formula & symmetry & functional & result \\
\hline
monoclinic Ca$_3$Zn$_2$Sb$_4$ & #12 & r²SCAN+rVV10 & minimum Zn–Sb interatomic distance 2.68 Å; minimum Ca–Sb interatomic distance 3.15 Å \\
KNiUTe3 & Cmcm & r²SCAN+rVV10 & maximum spin moment within an atomic sphere 2.19 μB; energy change from the most favourable altermagnetic order to the most favourable competing order -36 meV per magnetic atom \\
tetragonal MnPtAu$_2$ & #123 & r2SCAN meta-GGA & NN Au–Au separation 2.83 Å; minimum Mn–Pt interatomic distance 2.83 Å \\
orthorhombic LaCoAl$_2$ & #63 & r2SCAN meta-GGA & lightness in the CIE L*a*b* color space 77; CIELAB a* (+ red, − green) 1; CIELAB yellow-blue coordinate b* 1; metric chroma C*$_{ab}$ 2 \\